{"formula": "P substituting for Ti at the (131) twin boundary in C54 TiSi2", "case": "1.37 solute atoms per nm², with a the shortest axis and c the longest", "xc": "r2SCAN meta-GGA", "shortest P-Si distance [Å]": 2.43, "shortest P-Ti distance [Å]": 2.47, "Bader charge of the P solute [e]": -1.14, "expansion normal to the boundary, relative to the clean one [Å]": 0.00}